DFT results

H-terminated Si(100)-(2×1), one H per dimer atom, etch step H2O2(g) → H2O (near the surface, with no covalent bond to it) + O (on its neighbour Si and the site's own Si), with the surface's Si-Si (the named bond) parted (the first reaction of H2O2 near the Si-Si back bond of (*Si)2SiF2; once the site has reacted with 1 HF), 1.18 nm² surface cell by r²SCAN+rVV10 (remark: not checked against measurements) -> adsorption energy before reaction (negative if bound) -0.35 eV, reaction energy (from the separated reactants to the product) -5.64 eV
hydroxylated rutile SnO₂(110) with 4.7 on-top OH and 4.7 bridging OH per square nanometre, reaction O-H* + Sn(NMe2)4 → O-Sn(NMe2)3* + HNMe2 (first ligand exchange), 1.29 nm² surface cell by RPBE//r²SCAN+rVV10 (remark: not checked against measurements; sensitive to the slab's thickness) -> adsorption energy before reaction (negative if bound) 0.76 eV
α-cristobalite SiO2(101) with 4.9 single silanols per nm², reaction O-AlBr2* + H → O-AlBr* + HBr (ligand's removal by a hydrogen atom; following O-H* + AlBr3 → O-AlBr2* + HBr; the grafted Al is bonded to one O and one OH of the surface), 1.63 nm² cell by RPBE//r²SCAN+rVV10 (remark: not checked against measurements; no other adsorption site was searched) -> adsorption energy before reaction (negative if bound) 0.09 eV
hydroxyl-covered α-Al₂O₃(0001) surface bearing 15.3 bridging OH groups nm⁻², reaction O-H* + SiH(NMe2)3 → O-SiH(NMe2)2* + HNMe2 (first ligand exchange), 1.37 nm² surface cell by rev-vdW-DF2//r²SCAN+rVV10 (remark: not checked against measurements; a more strongly bound state lies off this path) -> adsorption energy before reaction (negative if bound) -0.62 eV
otherwise H-covered Si(001) with a (2×1) reconstruction, reaction B2H6(g) → BH3* + BH3(g) (dissociative adsorption; one BH3 stays on the Si atom) at the two atoms of one dimer (bare Si and bare As), 2.36 nm² surface cell by r²SCAN+rVV10 (remark: not checked against measurements) -> adsorption energy before reaction (negative if bound) -0.19 eV, reaction energy (from the separated reactants to the separated products) 1.14 eV
β-Si3N4(0001) with 6.0 NH2 and 6.0 NH per nm², reaction N-H* + SiH2Cl2 → N-SiH2Cl* + HCl (first ligand exchange), 1.50 nm² cell by rev-vdW-DF2//r²SCAN+rVV10 (remark: not checked against measurements) -> adsorption energy before reaction (negative if bound) -0.46 eV, reaction energy (from the separated reactants to the separated products) 0.07 eV, reaction energy (from the separated reactants to the separated products, at the best site found) -0.04 eV, reaction energy (from the separated reactants to the adsorbed products, before desorption) -0.53 eV, desorption energy of the gaseous product 0.59 eV
otherwise H-covered Si(001)-2×1, with one Ge atom in the nearest like top site that isn't bonded to the site, reaction SiH2Cl2(g) → SiH2Cl* + Cl* (dissociative adsorption) at the two atoms of one dimer (bare Si and bare Si), 2.36 nm² cell by HSE06-D3(BJ)//r²SCAN+rVV10 with a CCSD(T) cluster correction (remark: not checked against measurements) -> adsorption energy before reaction (negative if bound) -0.39 eV, reaction energy (from the separated reactants to the product) -2.35 eV
H/Ge(110), reaction SnH4(g) + H* → SnH3* + H2(g) (exchange with a surface group; the two bonds swap partners) at a surface Ge atom, 1.36 nm² surface cell by rev-vdW-DF2//r²SCAN+rVV10 (remark: not checked against measurements) -> adsorption energy before reaction (negative if bound) -0.17 eV, reaction energy (from the separated reactants to the separated products, at the best site found) -0.63 eV
fluorinated β-Ga₂O₃ (010) surface with an F coverage of 11.6 nm⁻², ligand transfer F* + AlCl3 → Cl* + AlFCl2, which hands Cl to a top Ga atom (originally bonded to 3 F and 2 O), 1.37 nm² surface cell by r²SCAN+rVV10 (remark: not checked against measurements; the surface is metastable, as it has a lower form) -> adsorption energy before reaction (negative if bound) -2.55 eV, reaction energy (from the separated reactants to the separated products) -0.62 eV, reaction energy (from the separated reactants to the adsorbed products, before desorption) -2.71 eV, desorption energy of the gaseous product 2.09 eV
H-covered In0.5Ga0.5P(001)-2×2, reaction CH3(g) + H* → CH4(g) (abstraction by a radical) at a surface P atom, one H on each dimer, 1.28 nm² cell by RPBE//r²SCAN+rVV10 (remark: not checked against measurements; one random arrangement of the alloy) -> adsorption energy before reaction (negative if bound) 0.02 eV, reaction energy (from the separated reactants to the separated products) -1.48 eV, reaction energy (from the separated reactants to the adsorbed products, before desorption) -1.34 eV, desorption energy of the gaseous product -0.15 eV
α-AlF3(01-12) at its fivefold site, ligand transfer F* + GaCl3 → Cl* + GaFCl2, which hands Cl to a top Al atom (originally bonded to 5 F), 1.92 nm² cell by r²SCAN+rVV10 (remark: not checked against measurements) -> adsorption energy before reaction (negative if bound) -1.92 eV
clean Pt(111), reaction Ru(dmbd)(CO)3 → C9H9O3Ru* + H* (dissociative adsorption; dmbd = 2,3-dimethylbutadiene), 1.07 nm² surface cell by rev-vdW-DF2//r²SCAN+rVV10 (remark: not checked against measurements; its electronic state is in doubt) -> adsorption energy before reaction (negative if bound) -2.28 eV, reaction energy (from the separated reactants to the product) -2.11 eV
hydroxylated wurtzite ZnO(0001), with 5.6 bridging OH per nm², reaction O-InMe2* + H2O → O-InMe(OH)* + CH4 (co-reactant's ligand exchange; following O-H* + InMe3 → O-InMe2* + CH4; the grafted In is bonded to one O and one OH of the surface), 1.08 nm² cell by HSE06-D3(BJ)//r²SCAN+rVV10 (remark: not checked against measurements; the polar slab has an unscreened field) -> adsorption energy before reaction (negative if bound) -1.16 eV, reaction energy (from the separated reactants to the separated products) -1.15 eV, reaction energy (from the separated reactants to the separated products, at the best site found) -1.19 eV, reaction energy (from the separated reactants to the adsorbed products, before desorption) -1.42 eV, desorption energy of the gaseous product 0.27 eV
ZnF₂(110) surface, ligand transfer F* + SiCl2(CH3)2 → Cl* + SiFCl(CH3)2, which hands Cl to a top Zn atom (originally bonded to 5 F), 1.65 nm² surface cell by r²SCAN+rVV10 (remark: not checked against measurements) -> adsorption energy before reaction (negative if bound) -1.15 eV, reaction energy (from the separated reactants to the separated products) -0.73 eV, reaction energy (from the separated reactants to the adsorbed products, before desorption) -1.04 eV, desorption energy of the gaseous product 0.32 eV
4H-SiC(0001) with bilayer-height steps and H termination away from the reaction site, reaction SiHCl3(g) → SiCl3* + H* (dissociative adsorption; SiCl3 goes to the Si atom and H to the C atom) at an atom of a step's edge and a top atom bonded to it (bare C and bare Si), 2.62 nm² surface cell by rev-vdW-DF2//r²SCAN+rVV10 (remark: not checked against measurements) -> adsorption energy before reaction (negative if bound) -0.58 eV, reaction energy (from the separated reactants to the product) -2.79 eV
bare rutile TiO2(110), ligand transfer O* + NbF5 → O-NbF4* + F*, which hands F to a top Ti atom (originally bonded to 5 O), 1.15 nm² cell by rev-vdW-DF2//r²SCAN+rVV10 (remark: not checked against measurements; sensitive to the slab's thickness) -> adsorption energy before reaction (negative if bound) -1.54 eV, reaction energy (from the separated reactants to the product) -1.67 eV, reaction energy (from the separated reactants to the product, at the best site found) -2.34 eV